At the HSE06 with spin–orbit coupling level, hole-type charge carriers in orthorhombic AuBaSe<sub>3</sub>Y in Cmcm, #63 shows a Seebeck coefficient at 900 K and a carrier concentration of 1e+18 cm⁻³ of 610 μV/K, a Seebeck coefficient at 900 K and a carrier concentration of 1e+19 cm⁻³ of 414 μV/K, a Seebeck coefficient at 900 K and a carrier concentration of 1e+20 cm⁻³ of 232 μV/K and a Seebeck coefficient at 900 K and a carrier concentration of 1e+21 cm⁻³ of 96 μV/K. At the HSE06 with spin–orbit coupling level, electron carriers in trigonal Ba<sub>2</sub>CaO<sub>3</sub> in P-3m1, #164 shows a Seebeck coefficient at 900 K and a carrier concentration of 1e+18 cm⁻³ of -663 μV/K, a Seebeck coefficient at 900 K and a carrier concentration of 1e+19 cm⁻³ of -465 μV/K, a Seebeck coefficient at 900 K and a carrier concentration of 1e+20 cm⁻³ of -270 μV/K and a Seebeck coefficient at 900 K and a carrier concentration of 1e+21 cm⁻³ of -101 μV/K. At the r2SCAN with spin–orbit coupling level, electron carriers in orthorhombic PbS (lead(II) sulfide) in Cmcm, #63 (remark: The undoped crystal's own electrons and holes change the coefficient by 10 μV/K or more up to 10¹⁸ per cm³ at 900 K, and the second set's often at heavier doping and lower temperature too. Those values hang on the gap, and on giving electrons and holes the same relaxation time. r2SCAN usually makes a gap too narrow. HSE06 gives these bands a gap of 1.29 eV) shows a Seebeck coefficient at 900 K and a carrier concentration of 1e+18 cm⁻³ of -654 μV/K, a Seebeck coefficient at 900 K and a carrier concentration of 1e+19 cm⁻³ of -490 μV/K, a Seebeck coefficient at 900 K and a carrier concentration of 1e+20 cm⁻³ of -295 μV/K and a Seebeck coefficient at 900 K and a carrier concentration of 1e+21 cm⁻³ of -121 μV/K. At the r2SCAN with spin–orbit coupling level, electron carriers in orthorhombic barium indate shows a Seebeck coefficient at 900 K and a carrier concentration of 1e+18 cm⁻³ of -476 μV/K, a Seebeck coefficient at 900 K and a carrier concentration of 1e+19 cm⁻³ of -281 μV/K and a Seebeck coefficient at 900 K and a carrier concentration of 1e+20 cm⁻³ of -114 μV/K. At the r2SCAN with spin–orbit coupling level, electron carriers in pyrochlore-type In<sub>2</sub>O<sub>7</sub>Pd<sub>2</sub> (remark: The electrons are so heavy that they may hop rather than move in bands, which the calculation assumes) shows a Seebeck coefficient at 900 K and a carrier concentration of 1e+18 cm⁻³ of -895 μV/K, a Seebeck coefficient at 900 K and a carrier concentration of 1e+19 cm⁻³ of -697 μV/K, a Seebeck coefficient at 900 K and a carrier concentration of 1e+20 cm⁻³ of -498 μV/K and a Seebeck coefficient at 900 K and a carrier concentration of 1e+21 cm⁻³ of -300 μV/K. At the r2SCAN with spin–orbit coupling level, electron carriers in triclinic LiTaO<sub>3</sub> (lithium tantalate) in P-1, #2 (remark: The electrons are so heavy that they may hop rather than move in bands, which the calculation assumes) shows a Seebeck coefficient at 900 K and a carrier concentration of 1e+18 cm⁻³ of -847 μV/K, a Seebeck coefficient at 900 K and a carrier concentration of 1e+19 cm⁻³ of -648 μV/K, a Seebeck coefficient at 900 K and a carrier concentration of 1e+20 cm⁻³ of -450 μV/K and a Seebeck coefficient at 900 K and a carrier concentration of 1e+21 cm⁻³ of -248 μV/K. At the HSE06 with spin–orbit coupling level, hole-type charge carriers in chromatite (calcium chromate) shows a Seebeck coefficient at 900 K and a carrier concentration of 1e+18 cm⁻³ of 877 μV/K, a Seebeck coefficient at 900 K and a carrier concentration of 1e+19 cm⁻³ of 679 μV/K, a Seebeck coefficient at 900 K and a carrier concentration of 1e+20 cm⁻³ of 481 μV/K and a Seebeck coefficient at 900 K and a carrier concentration of 1e+21 cm⁻³ of 286 μV/K. According to HSE06 with spin–orbit coupling, electrons in AgSc(SeO4)2 in C2/m has a Seebeck coefficient at 900 K and a carrier concentration of 1e+18 cm⁻³ of -600 μV/K, a Seebeck coefficient at 900 K and a carrier concentration of 1e+19 cm⁻³ of -404 μV/K, a Seebeck coefficient at 900 K and a carrier concentration of 1e+20 cm⁻³ of -225 μV/K and a Seebeck coefficient at 900 K and a carrier concentration of 1e+21 cm⁻³ of -99 μV/K. At the HSE06 with spin–orbit coupling level, electron carriers in orthorhombic AlO<sub>5</sub>TiY in Pbam, #55 shows a Seebeck coefficient at 900 K and a carrier concentration of 1e+18 cm⁻³ of -703 μV/K, a Seebeck coefficient at 900 K and a carrier concentration of 1e+19 cm⁻³ of -505 μV/K, a Seebeck coefficient at 900 K and a carrier concentration of 1e+20 cm⁻³ of -309 μV/K and a Seebeck coefficient at 900 K and a carrier concentration of 1e+21 cm⁻³ of -130 μV/K. According to r2SCAN with spin–orbit coupling, hole-type charge carriers in tetragonal SrHfO<sub>3</sub> (strontium hafnate) in P4/mbm, #127 has a Seebeck coefficient at 900 K and a carrier concentration of 1e+18 cm⁻³ of 849 μV/K, a Seebeck coefficient at 900 K and a carrier concentration of 1e+19 cm⁻³ of 651 μV/K, a Seebeck coefficient at 900 K and a carrier concentration of 1e+20 cm⁻³ of 453 μV/K and a Seebeck coefficient at 900 K and a carrier concentration of 1e+21 cm⁻³ of 262 μV/K. According to r2SCAN with spin–orbit coupling, holes in Li4P2S6 in P-3m1 has a Seebeck coefficient at 900 K and a carrier concentration of 1e+18 cm⁻³ of 680 μV/K, a Seebeck coefficient at 900 K and a carrier concentration of 1e+19 cm⁻³ of 481 μV/K, a Seebeck coefficient at 900 K and a carrier concentration of 1e+20 cm⁻³ of 286 μV/K and a Seebeck coefficient at 900 K and a carrier concentration of 1e+21 cm⁻³ of 108 μV/K. According to r2SCAN with spin–orbit coupling, electrons in AlZrSbO6 in P42nm has a Seebeck coefficient at 900 K and a carrier concentration of 1e+18 cm⁻³ of -664 μV/K, a Seebeck coefficient at 900 K and a carrier concentration of 1e+19 cm⁻³ of -466 μV/K, a Seebeck coefficient at 900 K and a carrier concentration of 1e+20 cm⁻³ of -274 μV/K and a Seebeck coefficient at 900 K and a carrier concentration of 1e+21 cm⁻³ of -119 μV/K. At the HSE06 with spin–orbit coupling level, hole-type charge carriers in rhombohedral PtS<sub>2</sub> (platinum(IV) sulfide) in R-3m, #166 shows a Seebeck coefficient at 900 K and a carrier concentration of 1e+18 cm⁻³ of 739 μV/K, a Seebeck coefficient at 900 K and a carrier concentration of 1e+19 cm⁻³ of 546 μV/K, a Seebeck coefficient at 900 K and a carrier concentration of 1e+20 cm⁻³ of 348 μV/K and a Seebeck coefficient at 900 K and a carrier concentration of 1e+21 cm⁻³ of 149 μV/K. At the HSE06 with spin–orbit coupling level, hole-type charge carriers in monoclinic B<sub>3</sub>O<sub>6</sub>Sb in C2, #5 shows a Seebeck coefficient at 900 K and a carrier concentration of 1e+18 cm⁻³ of 787 μV/K, a Seebeck coefficient at 900 K and a carrier concentration of 1e+19 cm⁻³ of 588 μV/K, a Seebeck coefficient at 900 K and a carrier concentration of 1e+20 cm⁻³ of 390 μV/K and a Seebeck coefficient at 900 K and a carrier concentration of 1e+21 cm⁻³ of 198 μV/K. At the HSE06 with spin–orbit coupling level, electron carriers in monoclinic Cu<sub>2</sub>S<sub>3</sub>Si in Cc, #9 shows a Seebeck coefficient at 900 K and a carrier concentration of 1e+18 cm⁻³ of -704 μV/K, a Seebeck coefficient at 900 K and a carrier concentration of 1e+19 cm⁻³ of -505 μV/K, a Seebeck coefficient at 900 K and a carrier concentration of 1e+20 cm⁻³ of -309 μV/K and a Seebeck coefficient at 900 K and a carrier concentration of 1e+21 cm⁻³ of -122 μV/K. At the r2SCAN with spin–orbit coupling level, hole-type charge carriers in monoclinic Ag<sub>2</sub>B<sub>2</sub>HfO<sub>6</sub> in C2/m, #12 shows a Seebeck coefficient at 900 K and a carrier concentration of 1e+18 cm⁻³ of 827 μV/K, a Seebeck coefficient at 900 K and a carrier concentration of 1e+19 cm⁻³ of 629 μV/K, a Seebeck coefficient at 900 K and a carrier concentration of 1e+20 cm⁻³ of 431 μV/K and a Seebeck coefficient at 900 K and a carrier concentration of 1e+21 cm⁻³ of 238 μV/K. At the HSE06 with spin–orbit coupling level, hole-type charge carriers in hexagonal Br<sub>2</sub>H<sub>12</sub>Sr<sub>7</sub> in P-6, #174 shows a Seebeck coefficient at 900 K and a carrier concentration of 1e+18 cm⁻³ of 790 μV/K, a Seebeck coefficient at 900 K and a carrier concentration of 1e+19 cm⁻³ of 592 μV/K, a Seebeck coefficient at 900 K and a carrier concentration of 1e+20 cm⁻³ of 394 μV/K and a Seebeck coefficient at 900 K and a carrier concentration of 1e+21 cm⁻³ of 198 μV/K. At the r2SCAN with spin–orbit coupling level, electron carriers in trigonal AlF<sub>6</sub>LiYb in P-31c, #163 (remark: The undoped crystal's own electrons and holes change the coefficient by 10 μV/K or more up to 10²⁰ per cm³ at 300 K, up to 10²⁰ at 600 K and up to 10²⁰ at 900 K, and the second set's often at heavier doping and lower temperature too. Those values hang on the overlap, and on giving electrons and holes the same relaxation time. r2SCAN can close a real gap. HSE06 gives these bands a gap of 2.28 eV) shows a Seebeck coefficient at 900 K and a carrier concentration of 1e+18 cm⁻³ of -60 μV/K, a Seebeck coefficient at 900 K and a carrier concentration of 1e+19 cm⁻³ of -60 μV/K, a Seebeck coefficient at 900 K and a carrier concentration of 1e+20 cm⁻³ of -59 μV/K and a Seebeck coefficient at 900 K and a carrier concentration of 1e+21 cm⁻³ of -47 μV/K. At the r2SCAN with spin–orbit coupling level, electron carriers in orthorhombic AgBaLaS<sub>2</sub>Se in Cmcm, #63 shows a Seebeck coefficient at 900 K and a carrier concentration of 1e+18 cm⁻³ of -634 μV/K, a Seebeck coefficient at 900 K and a carrier concentration of 1e+19 cm⁻³ of -436 μV/K, a Seebeck coefficient at 900 K and a carrier concentration of 1e+20 cm⁻³ of -242 μV/K and a Seebeck coefficient at 900 K and a carrier concentration of 1e+21 cm⁻³ of -79 μV/K. At the HSE06 with spin–orbit coupling level, electron carriers in cubic AlFeHfIr in F-43m, #216 shows a Seebeck coefficient at 900 K and a carrier concentration of 1e+18 cm⁻³ of -810 μV/K, a Seebeck coefficient at 900 K and a carrier concentration of 1e+19 cm⁻³ of -621 μV/K, a Seebeck coefficient at 900 K and a carrier concentration of 1e+20 cm⁻³ of -424 μV/K and a Seebeck coefficient at 900 K and a carrier concentration of 1e+21 cm⁻³ of -229 μV/K. At the HSE06 with spin–orbit coupling level, holes in Ba2S3 in I41md shows a Seebeck coefficient at 900 K and a carrier concentration of 1e+18 cm⁻³ of 726 μV/K, a Seebeck coefficient at 900 K and a carrier concentration of 1e+19 cm⁻³ of 528 μV/K, a Seebeck coefficient at 900 K and a carrier concentration of 1e+20 cm⁻³ of 329 μV/K and a Seebeck coefficient at 900 K and a carrier concentration of 1e+21 cm⁻³ of 133 μV/K. At the HSE06 with spin–orbit coupling level, valence-band holes in BaCaAl4O8 in No. 44 (remark: The holes are so heavy that they may hop rather than move in bands, which the calculation assumes) shows a Seebeck coefficient at 900 K and a carrier concentration of 1e+18 cm⁻³ of 851 μV/K, a Seebeck coefficient at 900 K and a carrier concentration of 1e+19 cm⁻³ of 653 μV/K, a Seebeck coefficient at 900 K and a carrier concentration of 1e+20 cm⁻³ of 454 μV/K and a Seebeck coefficient at 900 K and a carrier concentration of 1e+21 cm⁻³ of 257 μV/K. According to HSE06 with spin–orbit coupling, electrons in K3PtH5 in P4/mbm has a Seebeck coefficient at 900 K and a carrier concentration of 1e+18 cm⁻³ of -750 μV/K, a Seebeck coefficient at 900 K and a carrier concentration of 1e+19 cm⁻³ of -552 μV/K, a Seebeck coefficient at 900 K and a carrier concentration of 1e+20 cm⁻³ of -354 μV/K and a Seebeck coefficient at 900 K and a carrier concentration of 1e+21 cm⁻³ of -158 μV/K. At the HSE06 with spin–orbit coupling level, electron carriers in orthorhombic Cu<sub>2</sub>HgSe<sub>4</sub>Si in Pmn2<sub>1</sub>, #31 shows a Seebeck coefficient at 900 K and a carrier concentration of 1e+18 cm⁻³ of -381 μV/K, a Seebeck coefficient at 900 K and a carrier concentration of 1e+19 cm⁻³ of -198 μV/K and a Seebeck coefficient at 900 K and a carrier concentration of 1e+20 cm⁻³ of -82 μV/K. At the HSE06 with spin–orbit coupling level, holes in Sr6ZrO8 in Fm-3m shows a Seebeck coefficient at 900 K and a carrier concentration of 1e+18 cm⁻³ of 889 μV/K, a Seebeck coefficient at 900 K and a carrier concentration of 1e+19 cm⁻³ of 691 μV/K, a Seebeck coefficient at 900 K and a carrier concentration of 1e+20 cm⁻³ of 493 μV/K and a Seebeck coefficient at 900 K and a carrier concentration of 1e+21 cm⁻³ of 296 μV/K. According to r2SCAN with spin–orbit coupling, electron carriers in monoclinic F<sub>8</sub>Ge<sub>2</sub>Hf in C2/m, #12 has a Seebeck coefficient at 900 K and a carrier concentration of 1e+18 cm⁻³ of -750 μV/K, a Seebeck coefficient at 900 K and a carrier concentration of 1e+19 cm⁻³ of -552 μV/K, a Seebeck coefficient at 900 K and a carrier concentration of 1e+20 cm⁻³ of -354 μV/K and a Seebeck coefficient at 900 K and a carrier concentration of 1e+21 cm⁻³ of -157 μV/K. According to HSE06 with spin–orbit coupling, holes in LiSr3SbO6 in R-3c has a Seebeck coefficient at 900 K and a carrier concentration of 1e+18 cm⁻³ of 822 μV/K, a Seebeck coefficient at 900 K and a carrier concentration of 1e+19 cm⁻³ of 624 μV/K, a Seebeck coefficient at 900 K and a carrier concentration of 1e+20 cm⁻³ of 426 μV/K and a Seebeck coefficient at 900 K and a carrier concentration of 1e+21 cm⁻³ of 231 μV/K. According to HSE06 with spin–orbit coupling, electron carriers in monoclinic AgHgPS<sub>4</sub> in Pc, #7 has a Seebeck coefficient at 900 K and a carrier concentration of 1e+18 cm⁻³ of -505 μV/K, a Seebeck coefficient at 900 K and a carrier concentration of 1e+19 cm⁻³ of -310 μV/K, a Seebeck coefficient at 900 K and a carrier concentration of 1e+20 cm⁻³ of -146 μV/K and a Seebeck coefficient at 900 K and a carrier concentration of 1e+21 cm⁻³ of -75 μV/K. According to HSE06 with spin–orbit coupling, electron carriers in monoclinic SSc<sub>2</sub>Se<sub>2</sub> in C2/m, #12 has a Seebeck coefficient at 900 K and a carrier concentration of 1e+18 cm⁻³ of -651 μV/K, a Seebeck coefficient at 900 K and a carrier concentration of 1e+19 cm⁻³ of -454 μV/K, a Seebeck coefficient at 900 K and a carrier concentration of 1e+20 cm⁻³ of -259 μV/K and a Seebeck coefficient at 900 K and a carrier concentration of 1e+21 cm⁻³ of -95 μV/K. According to r2SCAN with spin–orbit coupling, hole-type charge carriers in rhombohedral AsBiSe<sub>3</sub> in R3m, #160 (remark: The undoped crystal's own electrons and holes change the coefficient by 10 μV/K or more up to 10¹⁹ per cm³ at 600 K and up to 10²⁰ at 900 K, and the second set's often at heavier doping and lower temperature too. Those values, of which some even have their sign reversed, hang on the gap, and on giving electrons and holes the same relaxation time. r2SCAN usually makes a gap too narrow. HSE06 gives these bands a gap of 0.46 eV) has a Seebeck coefficient at 900 K and a carrier concentration of 1e+18 cm⁻³ of -26 μV/K, a Seebeck coefficient at 900 K and a carrier concentration of 1e+19 cm⁻³ of 133 μV/K, a Seebeck coefficient at 900 K and a carrier concentration of 1e+20 cm⁻³ of 297 μV/K and a Seebeck coefficient at 900 K and a carrier concentration of 1e+21 cm⁻³ of 137 μV/K. At the HSE06 with spin–orbit coupling level, holes in K2MgCl4 in I4/mmm shows a Seebeck coefficient at 900 K and a carrier concentration of 1e+18 cm⁻³ of 841 μV/K, a Seebeck coefficient at 900 K and a carrier concentration of 1e+19 cm⁻³ of 643 μV/K, a Seebeck coefficient at 900 K and a carrier concentration of 1e+20 cm⁻³ of 445 μV/K and a Seebeck coefficient at 900 K and a carrier concentration of 1e+21 cm⁻³ of 251 μV/K. According to HSE06 with spin–orbit coupling, electron carriers in cubic BiNSr<sub>3</sub> in Pm-3m, #221 has a Seebeck coefficient at 900 K and a carrier concentration of 1e+18 cm⁻³ of -194 μV/K, a Seebeck coefficient at 900 K and a carrier concentration of 1e+19 cm⁻³ of -356 μV/K and a Seebeck coefficient at 900 K and a carrier concentration of 1e+20 cm⁻³ of -186 μV/K.